Relaxed structures from a DFT study of Si on Sn's site in free-standing monolayer SnO

They can include metastable forms and reference structures, such as a clean host or a free molecule. Learned potentials proposed many of the starting structures, and made any amorphous part.

A slab (O50SiSn49), relaxed in r2SCAN+rVV10:
100
Lattice="18.7767 0 0 0 18.7767 0 0 0 18" pbc="T T F"
Sn 2.075 1.356 7.407
Sn 2.286 17.01 7.405
Sn 17.112 1.898 7.557
Sn 13.259 1.75 7.85
Sn 9.313 1.965 7.866
Sn 9.368 5.418 7.906
Sn 13.378 5.42 7.874
Sn 13.134 9.323 7.929
Sn 16.84 13.12 7.868
Sn 13.043 13.255 7.95
Sn 16.836 16.953 7.865
Sn 5.404 1.736 7.991
Sn 5.42 5.533 7.975
Sn 17.035 5.746 7.964
Sn 9.459 9.228 7.954
Sn 5.711 9.299 7.962
Sn 1.872 9.456 8.019
Sn 16.797 9.478 7.968
Sn 1.992 13.075 7.974
Sn 5.751 13.146 7.985
Sn 9.39 13.204 8.004
Sn 9.354 16.969 7.969
Sn 13.062 17.002 7.998
Sn 1.807 5.705 8.083
Sn 5.573 17.015 8.055
O 0.09 1.02 8.494
O 0.389 17.018 8.549
O 17.246 3.575 8.821
O 15.479 1.531 8.891
O 11.305 1.958 8.88
O 11.463 5.355 8.908
O 16.93 15.128 8.868
O 9.354 0.151 9.035
O 7.4 1.975 8.97
O 7.351 5.444 9.009
O 13.264 7.3 8.988
O 9.454 11.199 9.027
O 13.052 11.312 8.998
O 13.491 3.497 9.073
O 5.282 3.586 9.112
O 9.467 7.202 9.091
O 16.844 7.649 9.131
O 3.808 9.4 9.1
O 18.696 9.535 9.092
O 5.825 11.15 9.107
O 3.951 13.048 9.129
O 18.649 13.118 9.054
O 14.962 13.251 9.06
O 5.632 15.114 9.13
O 14.996 16.996 9.056
O 5.649 0.03 9.248
O 13.153 0.096 9.206
O 3.337 1.549 9.182
O 1.704 3.861 9.173
O 15.273 5.473 9.159
O 3.643 5.687 9.239
O 5.63 7.461 9.161
O 7.667 9.199 9.157
O 11.319 9.205 9.172
O 14.87 9.402 9.212
O 16.734 11.295 9.157
O 7.566 13.167 9.249
O 11.229 13.214 9.225
O 9.386 15.101 9.164
O 13.094 15.14 9.18
O 3.564 17.001 9.198
O 7.534 16.975 9.166
O 11.21 17.027 9.197
O 9.368 3.728 9.282
O 1.789 7.64 9.268
O 1.909 11.291 9.282
O 1.94 14.704 9.278
O 18.638 5.765 9.422
Si 0.116 18.42 9.424
O 17.291 18.131 9.697
Sn 15.331 3.507 10.146
Sn 0.064 15.048 10.12
Sn 11.37 3.648 10.21
Sn 11.373 7.242 10.19
Sn 15.049 15.094 10.219
Sn 7.491 0.111 10.29
Sn 11.22 0.164 10.254
Sn 3.484 3.524 10.3
Sn 7.354 3.681 10.267
Sn 0.002 3.832 10.329
Sn 7.528 7.314 10.261
Sn 15.013 7.46 10.293
Sn 3.886 11.236 10.32
Sn 7.621 11.166 10.295
Sn 11.265 11.231 10.265
Sn 14.887 11.331 10.277
Sn 18.71 11.352 10.31
Sn 3.752 15.03 10.32
Sn 7.5 15.104 10.346
Sn 15.197 18.741 10.338
Sn 3.754 7.549 10.358
Sn 18.699 7.726 10.4
Sn 11.221 15.115 10.367
O 1.228 18.564 10.547
Sn 3.355 18.677 10.595

A slab (O50SiSn49), relaxed in rev-vdW-DF2:
100
Lattice="19.0771 0 0 0 19.0771 0 0 0 18" pbc="T T F"
Sn 2.093 1.345 7.392
Sn 2.332 17.267 7.414
Sn 17.407 1.93 7.555
Sn 13.472 1.817 7.86
Sn 9.459 2.037 7.869
Sn 9.506 5.517 7.911
Sn 13.605 5.525 7.877
Sn 17.322 5.87 7.95
Sn 13.339 9.474 7.925
Sn 17.082 13.354 7.858
Sn 13.228 13.479 7.94
Sn 17.078 17.224 7.859
Sn 5.486 1.766 7.991
Sn 5.491 5.643 7.968
Sn 9.616 9.378 7.957
Sn 5.821 9.479 7.953
Sn 1.906 9.66 7.999
Sn 17.066 9.678 7.955
Sn 2.045 13.333 7.978
Sn 5.879 13.383 7.994
Sn 9.557 13.437 8.011
Sn 9.51 17.289 7.979
Sn 13.254 17.33 7.997
Sn 1.848 5.837 8.069
Sn 5.683 17.311 8.076
O 0.1 0.987 8.481
O 0.402 17.268 8.548
O 17.552 3.645 8.805
O 15.745 1.574 8.886
O 11.489 2.037 8.881
O 11.648 5.455 8.896
O 17.138 15.373 8.869
O 9.505 0.209 9.049
O 7.505 2.041 8.965
O 7.443 5.54 9.01
O 13.494 7.419 9.007
O 9.624 11.385 9.022
O 13.237 11.489 8.981
O 18.942 13.37 9.016
O 13.729 3.584 9.095
O 5.329 3.652 9.1
O 1.738 3.946 9.139
O 9.607 7.314 9.109
O 17.131 7.809 9.107
O 3.878 9.591 9.076
O 18.995 9.746 9.08
O 5.945 11.351 9.116
O 4.051 13.29 9.139
O 15.153 13.471 9.065
O 15.217 17.309 9.051
O 13.365 0.149 9.238
O 3.363 1.561 9.183
O 15.554 5.582 9.164
O 3.696 5.824 9.247
O 5.723 7.614 9.153
O 11.5 9.336 9.184
O 7.804 9.361 9.172
O 15.111 9.574 9.205
O 16.989 11.518 9.171
O 5.768 15.378 9.15
O 9.556 15.378 9.16
O 13.284 15.425 9.151
O 3.639 17.263 9.214
O 7.678 17.289 9.199
O 11.386 17.357 9.221
O 5.74 0.053 9.287
O 9.508 3.815 9.316
O 1.814 7.816 9.253
O 1.954 11.514 9.278
O 7.722 13.397 9.275
O 11.413 13.445 9.257
O 18.951 5.891 9.418
O 1.988 14.924 9.36
Si 0.116 18.683 9.427
O 17.579 18.393 9.706
Sn 0.059 15.311 10.125
Sn 15.605 3.591 10.152
Sn 11.547 3.741 10.228
Sn 11.556 7.36 10.206
Sn 15.256 15.355 10.218
Sn 7.616 0.154 10.318
Sn 11.398 0.219 10.28
Sn 3.52 3.574 10.297
Sn 7.452 3.761 10.278
Sn 0.021 3.933 10.32
Sn 7.637 7.447 10.274
Sn 15.278 7.607 10.297
Sn 3.962 11.441 10.324
Sn 7.765 11.358 10.312
Sn 11.447 11.418 10.277
Sn 15.105 11.531 10.283
Sn 19.015 11.585 10.304
Sn 15.447 19.068 10.345
Sn 3.814 7.714 10.355
Sn 19.007 7.896 10.393
Sn 3.848 15.274 10.359
Sn 7.653 15.373 10.371
Sn 11.408 15.393 10.38
O 1.217 18.826 10.58
Sn 3.376 18.972 10.608

A slab (O50SiSn49, charge -1, net moment 1 μB), relaxed in r2SCAN+rVV10:
100
Lattice="18.7767 0 0 0 18.7767 0 0 0 18" pbc="T T F"
Sn 2.008 1.516 7.453
Sn 2.012 17.194 7.456
Sn 16.98 1.692 7.565
Sn 16.968 17.031 7.557
Sn 9.351 1.921 7.758
Sn 9.352 16.806 7.76
Sn 13.274 1.729 7.861
Sn 5.467 1.761 7.861
Sn 13.284 5.406 7.865
Sn 9.401 5.487 7.875
Sn 5.539 5.578 7.911
Sn 16.972 5.598 7.892
Sn 5.668 9.364 7.938
Sn 9.482 9.359 7.919
Sn 13.164 9.358 7.88
Sn 16.828 9.363 7.947
Sn 5.547 13.146 7.913
Sn 16.966 13.123 7.883
Sn 9.404 13.234 7.876
Sn 13.277 13.314 7.86
Sn 5.472 16.958 7.865
Sn 13.27 16.999 7.86
Sn 1.833 5.652 8.003
Sn 1.84 9.364 8.006
Sn 1.834 13.075 7.997
O 0.124 1.353 8.717
O 0.119 17.357 8.713
O 17.097 3.551 8.809
O 17.085 15.169 8.798
O 9.354 18.754 8.782
O 7.475 1.898 8.9
O 11.245 1.883 8.881
O 13.188 7.345 8.928
O 13.183 11.372 8.922
O 7.479 16.829 8.909
O 11.244 16.847 8.884
O 15.312 1.577 8.977
O 5.445 3.617 9.01
O 11.391 5.407 8.973
O 7.435 5.526 9.02
O 9.483 7.352 9.011
O 9.487 11.365 9.009
O 7.444 13.194 9.024
O 11.391 13.314 8.978
O 5.456 15.102 9.017
O 15.307 17.147 8.975
O 5.695 18.75 9.009
O 13.058 18.753 9.044
O 3.495 1.632 9.075
O 13.355 3.507 9.101
O 9.364 3.718 9.131
O 1.803 3.846 9.121
O 15.149 5.462 9.084
O 3.755 5.664 9.138
O 5.69 7.525 9.104
O 16.818 7.533 9.113
O 3.772 9.364 9.089
O 7.67 9.361 9.1
O 11.341 9.356 9.134
O 18.706 9.365 9.104
O 5.693 11.201 9.108
O 16.814 11.193 9.112
O 3.757 13.062 9.134
O 15.14 13.258 9.076
O 1.804 14.879 9.119
O 9.368 15.007 9.127
O 13.35 15.218 9.092
O 3.502 17.082 9.076
O 18.663 5.647 9.249
O 1.831 7.524 9.246
O 14.893 9.361 9.16
O 1.831 11.206 9.244
O 18.66 13.081 9.235
Si 0.087 18.742 9.673
Sn 15.269 3.51 10.145
Sn 15.264 15.21 10.138
Sn 7.522 18.753 10.073
Sn 11.192 18.753 10.066
Sn 0.009 3.621 10.172
Sn 3.61 3.591 10.218
Sn 11.324 3.603 10.185
Sn 7.417 3.651 10.177
Sn 11.36 7.341 10.159
Sn 7.569 7.422 10.208
Sn 14.979 7.41 10.233
Sn 7.573 11.298 10.21
Sn 14.975 11.313 10.229
Sn 11.361 11.376 10.158
Sn 0.002 15.111 10.16
Sn 3.612 15.125 10.219
Sn 7.424 15.072 10.181
Sn 11.325 15.123 10.184
Sn 3.781 7.502 10.305
Sn 18.69 7.526 10.343
Sn 3.78 11.226 10.305
Sn 18.689 11.208 10.339
Sn 15.354 18.749 10.443
O 17.434 18.745 10.4
O 1.424 18.734 10.547
Sn 3.505 18.746 10.493

A slab (O50SiSn49, charge -1, net moment 1 μB), relaxed in rev-vdW-DF2:
100
Lattice="19.0771 0 0 0 19.0771 0 0 0 18" pbc="T T F"
Sn 2.024 1.576 7.429
Sn 2.029 17.526 7.432
Sn 17.245 1.749 7.533
Sn 17.255 17.334 7.535
Sn 9.485 1.973 7.745
Sn 9.483 17.096 7.744
Sn 5.554 1.818 7.84
Sn 13.481 5.499 7.836
Sn 17.222 5.716 7.85
Sn 13.364 9.542 7.849
Sn 13.489 13.579 7.835
Sn 5.55 17.259 7.84
Sn 13.47 1.766 7.854
Sn 9.551 5.59 7.855
Sn 5.631 5.703 7.885
Sn 5.76 9.537 7.908
Sn 9.643 9.541 7.892
Sn 17.07 9.535 7.914
Sn 5.622 13.372 7.885
Sn 17.233 13.36 7.851
Sn 9.547 13.487 7.853
Sn 13.475 17.305 7.853
Sn 1.855 5.783 7.968
Sn 1.85 9.533 7.974
Sn 1.854 13.288 7.97
O 0.123 1.405 8.709
O 0.126 17.692 8.709
O 17.363 3.633 8.757
O 17.377 15.447 8.756
O 9.48 19.071 8.768
O 11.405 1.926 8.875
O 7.583 1.957 8.901
O 13.386 7.481 8.882
O 13.392 11.604 8.886
O 7.576 17.113 8.897
O 11.408 17.14 8.868
O 5.779 0 8.999
O 15.557 1.624 8.95
O 5.528 3.715 8.987
O 11.571 5.502 8.964
O 7.556 5.647 9.002
O 9.648 7.493 8.981
O 3.824 9.534 9.046
O 9.643 11.59 8.983
O 7.547 13.431 8.999
O 11.572 13.576 8.953
O 5.516 15.36 8.984
O 15.565 17.453 8.951
O 3.547 1.696 9.051
O 13.558 3.57 9.095
O 9.504 3.801 9.13
O 1.828 3.951 9.089
O 15.375 5.563 9.057
O 3.813 5.799 9.11
O 5.79 7.683 9.093
O 17.054 7.679 9.086
O 7.812 9.54 9.079
O 11.526 9.545 9.123
O 18.977 9.531 9.069
O 5.785 11.39 9.093
O 17.062 11.393 9.083
O 3.806 13.271 9.114
O 15.389 13.515 9.056
O 1.828 15.128 9.078
O 9.5 15.272 9.134
O 13.567 15.503 9.097
O 3.544 17.387 9.056
O 13.26 19.073 9.069
O 18.942 5.769 9.21
O 1.844 7.676 9.232
O 15.103 9.539 9.15
O 1.841 11.39 9.23
O 18.947 13.305 9.221
Si 0.089 0.009 9.677
Sn 15.509 3.59 10.127
Sn 0 3.704 10.139
Sn 11.544 7.482 10.139
Sn 11.545 11.603 10.138
Sn 0.008 15.37 10.14
Sn 15.519 15.487 10.126
Sn 7.626 19.074 10.071
Sn 11.351 19.071 10.068
Sn 3.659 3.69 10.199
Sn 7.526 3.744 10.174
Sn 11.494 3.676 10.187
Sn 7.698 7.574 10.193
Sn 15.195 7.55 10.212
Sn 7.694 11.505 10.193
Sn 15.202 11.528 10.211
Sn 7.519 15.33 10.172
Sn 3.654 15.389 10.197
Sn 11.495 15.396 10.183
Sn 3.833 7.656 10.288
Sn 18.965 7.668 10.322
Sn 3.83 11.413 10.289
Sn 18.967 11.398 10.323
Sn 15.626 0 10.434
O 17.733 0.008 10.426
Sn 3.537 0.004 10.479
O 1.429 0.012 10.571

A slab (O50SiSn49, charge -2), relaxed in r2SCAN+rVV10:
100
Lattice="18.7767 0 0 0 18.7767 0 0 0 18" pbc="T T F"
Sn 1.857 1.461 7.491
Sn 16.92 1.462 7.491
Sn 1.925 17.132 7.47
Sn 16.851 17.132 7.472
Sn 9.389 1.945 7.732
Sn 9.389 16.897 7.739
Sn 5.365 1.761 7.855
Sn 13.413 1.761 7.856
Sn 9.388 5.424 7.903
Sn 5.481 5.51 7.946
Sn 13.295 5.51 7.946
Sn 5.592 13.247 7.929
Sn 13.186 13.248 7.93
Sn 9.39 13.311 7.912
Sn 5.429 17.015 7.861
Sn 13.348 17.016 7.862
Sn 9.389 9.345 7.98
Sn 5.738 9.367 7.975
Sn 13.039 9.366 7.976
Sn 1.872 13.071 8.016
Sn 16.903 13.072 8.017
Sn 1.825 5.726 8.098
Sn 16.953 5.726 8.098
Sn 1.944 9.421 8.097
Sn 16.833 9.421 8.097
O 0 1.231 8.725
O -0.001 17.233 8.75
O 9.388 0.052 8.787
O 7.441 1.912 8.799
O 11.336 1.912 8.8
O 7.487 16.935 8.853
O 11.29 16.935 8.853
O 5.633 0.012 9.036
O 13.144 0.012 9.038
O 7.397 5.404 9.015
O 11.38 5.404 9.015
O 9.388 7.273 9.027
O 5.777 11.295 9.047
O 13 11.294 9.047
O 9.389 11.399 8.998
O 5.476 15.203 9.049
O 13.302 15.205 9.049
O 3.376 1.602 9.083
O 15.401 1.603 9.084
O 5.35 3.555 9.058
O 13.426 3.555 9.059
O 1.721 3.863 9.138
O 17.056 3.864 9.139
O 5.716 7.446 9.073
O 13.061 7.445 9.074
O 7.469 13.327 9.078
O 11.31 13.328 9.08
O 1.807 14.9 9.092
O 16.97 14.9 9.093
O 9.389 15.139 9.108
O 3.471 17.094 9.052
O 15.307 17.095 9.054
O 9.388 3.657 9.174
O 3.727 5.655 9.228
O 15.05 5.654 9.227
O 7.632 9.338 9.237
O 11.146 9.337 9.238
O 3.937 9.401 9.171
O 14.84 9.4 9.172
O 0 9.454 9.167
O 0 13.004 9.195
O 3.824 13.132 9.166
O 14.953 13.133 9.169
O 1.977 11.207 9.343
O 16.799 11.207 9.343
O 0.001 5.833 9.392
O 1.936 7.654 9.362
O 16.841 7.653 9.362
Si 0 18.642 9.698
Sn 7.51 0.039 10.031
Sn 11.266 0.039 10.032
Sn 3.515 3.539 10.245
Sn 15.262 3.541 10.245
Sn 7.393 3.574 10.168
Sn 11.383 3.574 10.168
Sn 7.534 7.329 10.235
Sn 11.243 7.329 10.235
Sn 7.564 11.374 10.24
Sn 11.214 11.374 10.241
Sn 0 15.122 10.184
Sn 3.598 15.162 10.221
Sn 7.443 15.213 10.18
Sn 11.335 15.214 10.18
Sn 15.179 15.163 10.222
Sn 0.001 3.838 10.34
Sn 3.904 11.292 10.338
Sn 14.873 11.291 10.339
Sn 3.865 7.518 10.364
Sn 14.912 7.517 10.365
Sn 0 11.261 10.42
Sn 0.001 7.682 10.479
O 1.37 18.63 10.528
O 17.408 18.63 10.53
Sn 3.437 18.729 10.492
Sn 15.341 18.73 10.494

A slab (O50SiSn49, charge -2), relaxed in rev-vdW-DF2:
100
Lattice="19.0771 0 0 0 19.0771 0 0 0 18" pbc="T T F"
Sn 1.958 17.401 7.45
Sn 1.877 1.456 7.481
Sn 17.2 1.457 7.481
Sn 17.118 17.401 7.452
Sn 9.539 1.98 7.734
Sn 9.539 17.18 7.741
Sn 5.446 1.783 7.857
Sn 13.631 1.783 7.859
Sn 9.538 5.488 7.908
Sn 5.568 5.592 7.944
Sn 13.509 5.592 7.944
Sn 5.697 13.463 7.92
Sn 9.54 13.538 7.91
Sn 13.381 13.464 7.921
Sn 5.524 17.296 7.859
Sn 13.554 17.297 7.86
Sn 5.848 9.513 7.967
Sn 9.539 9.488 7.98
Sn 13.229 9.512 7.967
Sn 1.912 13.265 7.998
Sn 17.164 13.266 7.999
Sn 1.863 5.84 8.088
Sn 17.215 5.841 8.088
Sn 1.984 9.578 8.088
Sn 17.092 9.578 8.089
O 0 1.21 8.725
O -0.001 17.499 8.729
O 9.538 0.065 8.795
O 7.551 1.946 8.797
O 11.526 1.946 8.798
O 7.609 17.218 8.863
O 11.468 17.219 8.862
O 7.509 5.471 9.02
O 11.567 5.471 9.02
O 9.538 7.368 9.025
O 5.892 11.475 9.036
O 13.185 11.474 9.036
O 9.539 11.586 8.986
O 5.569 15.452 9.047
O 13.508 15.453 9.047
O 3.526 17.361 9.04
O 15.552 17.363 9.041
O 5.717 0.014 9.063
O 13.36 0.014 9.065
O 3.411 1.619 9.084
O 15.667 1.619 9.085
O 5.415 3.605 9.063
O 13.661 3.605 9.064
O 1.744 3.943 9.115
O 17.333 3.944 9.116
O 5.821 7.561 9.07
O 13.257 7.56 9.071
O 0 9.615 9.15
O 7.595 13.551 9.087
O 11.484 13.552 9.089
O 1.842 15.122 9.069
O 17.235 15.122 9.071
O 9.539 15.395 9.12
O 9.538 3.703 9.208
O 3.787 5.758 9.234
O 15.29 5.757 9.233
O 4.018 9.554 9.162
O 15.059 9.553 9.164
O 0 13.197 9.17
O 3.902 13.336 9.159
O 15.174 13.336 9.162
O 7.767 9.48 9.253
O 11.311 9.479 9.253
O 2.022 11.383 9.349
O 17.054 11.383 9.35
O 0.001 5.95 9.384
O 1.973 7.794 9.37
O 17.104 7.794 9.37
Si 0 18.909 9.701
Sn 7.628 0.048 10.048
Sn 11.448 0.048 10.049
Sn 3.552 3.594 10.247
Sn 7.503 3.624 10.185
Sn 11.574 3.624 10.185
Sn 15.525 3.595 10.248
Sn 7.657 7.437 10.245
Sn 11.419 7.436 10.245
Sn 7.693 11.558 10.246
Sn 11.385 11.557 10.246
Sn 0 15.353 10.166
Sn 3.655 15.396 10.217
Sn 15.422 15.398 10.219
Sn 7.562 15.464 10.194
Sn 11.515 15.465 10.194
Sn 0 3.931 10.331
Sn 3.981 11.471 10.341
Sn 15.096 11.47 10.342
Sn 3.935 7.647 10.372
Sn 15.142 7.646 10.373
Sn 0 11.442 10.419
Sn 0 7.824 10.484
O 1.374 18.885 10.549
Sn 3.467 19.017 10.497
Sn 15.611 19.018 10.498
O 17.704 18.885 10.55
